{"compound": "W(110) (clean)", "system": "band of the N-H stretch of NH bonded to C and two W (one mode per cell) at the reacting site after the step aniline → NHPh* + H* (aniline dissociates at a bond to H), in-plane cell area of 1.1 nm²", "method": "r2SCAN+rVV10", "remark": "such values missed their lab check in r2SCAN+rVV10; the product may have lower forms", "harmonic wavenumber [cm-1]": 3428, "anharmonic wavenumber (Morse estimate) [cm-1]": 3255, "harmonic wavenumber with D in place of H [cm-1]": 2507}
{"compound": "diamond cubic Si", "system": "S_Si–Pt_Si complex, ground-state configuration in each charge state", "method": "r2SCAN", "transition level above valence band (+2/+1) [eV]": 0.12, "pressure coefficient of the transition level's height above the valence band (+2/+1) [meV/GPa]": -4, "pressure coefficient of the transition level's depth below the conduction band (+2/+1) [meV/GPa]": -14}
{"compound": "α-Al2O3", "space_group": "R-3c", "system": "La_Al–La_Al complex, spin-1/2 center with charge +1 and roughly C1 symmetry", "method": "r2SCAN on HSE06 geometries", "net spin on all the Al atoms [electrons]": -0.01, "net spin on all the La atoms [electrons]": 0.03, "net spin on all the O atoms [electrons]": 0.98}
{"compound": "clean Ge(001)-(2×1)", "system": "reaction Si2H6(g) → Si2H5* + H* (dissociative adsorption) at neighbouring atoms of two dimers in one row (bare Ge and bare Ge), A = 2.56 nm² per surface cell", "method": "HSE06-D3(BJ)//r2SCAN+rVV10", "remark": "r2SCAN+rVV10 missed its lab check on barriers", "activation barrier (from the adsorbed state) [eV]": 0.62, "transition-state energy (relative to the separated reactants) [eV]": -0.11, "reverse barrier [eV]": 1.49, "overall barrier (largest rise from any state to a later one) [eV]": 0.62}
{"compound": "NH2NH(ads) → NH2(ads) + NH(ads) on Ir(100)", "method": "optB88-vdW//rev-vdW-DF2", "remark": "not checked against measurements", "reaction energy (each species adsorbed separately) [eV]": -1.54}
{"compound": "α-Ga2O3", "system": "Mg_Ga, +1 charge state, 1 × 10²⁰ defects per cm³, excluding phonon scattering by free carriers", "method": "r2SCAN + T-matrix and Boltzmann transport", "remark": "this method missed its lab check on dopants that give free carriers", "mean phonon-defect scattering rate from the mass change alone (1.5 THz) [ns⁻¹]": 0.096, "mean phonon-defect scattering rate from the mass change alone (2 THz) [ns⁻¹]": 0.31, "mean phonon-defect scattering rate from the mass change alone (3 THz) [ns⁻¹]": 1.7, "mean phonon-defect scattering rate from the mass change alone (4 THz) [ns⁻¹]": 8.4, "mean phonon-defect scattering rate from the mass change alone (6 THz) [ns⁻¹]": 37, "mean phonon-defect scattering rate from the mass change alone (8 THz) [ns⁻¹]": 48}
{"compound": "aqueous [ZnI2(H2O)2]", "system": "tetrahedral, singlet", "method": "B3LYP-D4/C-PCM with no outer waters", "highest harmonic wavenumber [cm-1]": 3805}
{"compound": "the reaction Ru(Me-amd)2(CO)2* → Ru(Me-amd)(CO)2* + Me-amd* on Ru(0001) precovered with 5.0 O per nm²", "system": "1.59 nm² cell, Me-amd: N,N'-dimethylacetamidinate", "method": "rev-vdW-DF2", "remark": "this method missed its lab check on clean surfaces' barriers", "activation barrier from the adsorbed reactant [eV]": 0.49, "energy of the transition state relative to the gas-phase reactant [eV]": -3.34}
{"compound": "amorphous indium gallium zinc oxide with an atomic ratio of In:Ga:Zn = 1:3:6", "system": "O atom (of a hydroxyl; neighbours Zn at 1.90 Å (which has 4 O), Zn at 2.21 Å (5 O), In at 2.30 Å (6 O); H at 0.997 Å; 1.0 Å from the defect) at interstitial H (charge -1; as a hydroxyl; nearest metals Zn at 2.3 Å, Zn at 2.4 Å, Ga at 2.6 Å, Zn at 2.6 Å and In at 3.0 Å)", "method": "LAK ΔSCF on r2SCAN geometries", "remark": "a learned potential made the glass; metals trap two of the electrons, and in HSE06 such forms are almost never as stable as charge +1; includes a lasting rearrangement of the glass; without the cell's charged background, about 0.2 eV higher per unit of positive charge", "core-level O 1s binding-energy shift (relative to its element's mean in the defect-free film) [eV]": 0.25}
{"compound": "bare anatase TiO2(101)", "system": "ordered monolayer of the phosphonic acid C11H23O3P (R-PO(OH)2 → RPO3H* + H*, R = undec-10-enyl, H* on a surface anion), 3.45 molecules per nm², 2 per cell", "method": "rev-vdW-DF2", "remark": "this kind of calculation missed its lab check", "monolayer thickness (from the uncoated surface's top atom to the molecules', not counting H) [Å]": 11.7}
{"compound": "amorphous indium gallium zinc oxide with an atomic ratio of In:Ga:Zn = 1:1:4", "system": "O atom (bonded to 1 In, 1 Ga and 1 Zn; 3.71 Å from the defect) at interstitial H (charge -1; as a hydroxyl; nearest metals Ga at 2.5 Å, Zn at 2.6 Å, Zn at 2.6 Å, Zn at 2.9 Å and Ga at 2.9 Å)", "method": "HSE06 on r2SCAN geometries", "remark": "such values missed their lab check; a learned potential made the glass; it may ionize in a larger cell; metals trap two of the electrons, and in HSE06 such forms are almost never as stable as charge +1", "quadrupole coupling C_Q of ¹⁷O [MHz]": 4.18}
{"compound": "Si2N2O", "space_group": "Cmc21", "system": "Al on Si's site next to F on O's site, charge -1, spin 1/2, about C1 symmetry, nucleus: N with 3 Si at 1.72 to 1.75 Å, 1.75 Å from the atom with the most spin", "method": "PBEsol on HSE06 geometries", "remark": "this charge is never the stable one", "isotropic ¹⁴N hyperfine coupling a [MHz]": 8.69, "axial ¹⁴N hyperfine coupling b (A∥ = a + 2b) [MHz]": 1.10, "quadrupole coupling eQVzz/h of ¹⁴N [MHz]": -2.23, "net spin on the atom (in its Voronoi cell) [electrons]": 0.024}
{"compound": "bare In0.5Ga0.5As (110) substrate", "system": "O atom (bonded to C, and to Ga of the surface; accepting an H bond from O) of intact adsorbed acetylacetone (enol), surface concentration Γ = 0.69 nm⁻²", "method": "PBEsol ΔSCF on r2SCAN+rVV10 geometries", "remark": "its lab check passed, but had no case like this; the alloy is an ordered stand-in; less sure, as electrons probably drifted into a level that the hole pulls down", "core-level O 1s binding energy (from the vacuum level of the adsorbate-free surface, calibrated to one measured line) [eV]": 537.41}
{"compound": "α-quartz SiO2", "system": "Li_i–Zr_Si complex, charge 0, spin 1/2, about C2 symmetry, nucleus: O with 2 Si at 1.61 Å, 3.39 Å from the atom with the most spin, mean of 2 alike", "method": "HSE06", "net p spin on the atom (in its PAW sphere) [electrons]": 0.004}
{"compound": "*H2O → *OH + *H on C6H6*-precovered Mo(321), 1.2 C6H6* nm⁻²", "system": "in-plane cell area 1.67 nm²", "method": "rev-vdW-DF2", "remark": "this method missed its lab check on clean surfaces' barriers; any barrier to entering the layer is left out", "energy of the transition state relative to the gas-phase reactant [eV]": -0.45}
{"compound": "Al(N(CH3)2)(EtCp) adsorbed on Al-terminated NiAl(100)", "method": "RPBE//rev-vdW-DF2", "remark": "the same calculation in rev-vdW-DF2 missed its lab check; an adsorbate's ring lies on the surface, and has nearly left its metal", "formation energy (against Al(s), CH4(g), NH3(g) and H2(g)) [eV]": 9.00}